Calculated properties

* Pd2TeSe6 (P-31m): optB88-vdW (remark: doubtful) average DOS within approximately ±0.2 eV of the Fermi level 0.427 states/eV per atom
* Nb2AlC MAX phase (P63/mmc), +1.2% uniaxial strain along [11-20]: MS-PBEl average DOS within approximately ±0.2 eV of the Fermi level 0.386 states/eV per atom
* RuPd2NiSi4 (Pm), -1% uniaxial strain along [010]: r2SCAN-L average DOS within approximately ±0.2 eV of the Fermi level 0.227 states/eV per atom
* Lu3Rh2Pt (P4/mmm): HSE03 (remark: doubtful) average DOS within approximately ±0.2 eV of the Fermi level 0.453 states/eV per atom
* FeRh2Al3 (P4/mmm): optB86b-vdW average DOS within approximately ±0.2 eV of the Fermi level 0.534 states/eV per atom
* MgPt4Zn3 (I4/mmm), ε_biax = +2.4% in the (100) plane, all other strains zero: r²SCAN average DOS within approximately ±0.2 eV of the Fermi level 0.229 states/eV per atom, ⟨σ_∥⟩ (tension positive) 8.092 GPa
* YLu2Au3 (P4/mmm): rev-vdW-DF2 average DOS within approximately ±0.2 eV of the Fermi level 0.511 states/eV per atom
* PdSi (F-43m): r²SCAN average DOS within approximately ±0.2 eV of the Fermi level 0.418 states/eV per atom, mean Fermi speed 10.23 10⁵ m/s, total-energy difference E − E_Pnma 518.0 meV per atom
* Co2InAg3Ru4 (Amm2), lattice parameters set to Co2InAg3Cu4 values: r²SCAN average DOS within approximately ±0.2 eV of the Fermi level 0.912 states/eV per atom, spin polarisation near the Fermi level 1.38 %, largest on-site spin moment 2.124 μ_B
* WRu2Pt (Amm2): HSE06 average DOS within approximately ±0.2 eV of the Fermi level 0.441 states/eV per atom
* Ba3Si4 (Immm), on the lattice of Ba3Ge4: SCAN+rVV10 average DOS within approximately ±0.2 eV of the Fermi level 0.512 states/eV per atom
* Mo2Co5Rh (Amm2), ε_biax = +1% in the (010) plane: PBEsol average DOS within approximately ±0.2 eV of the Fermi level 0.782 states/eV per atom, spin polarisation near the Fermi level -0.55 %, largest on-site spin moment 0.524 μ_B, strain energy 3.729 meV per atom, ⟨σ_∥⟩ (tension positive) 5.251 GPa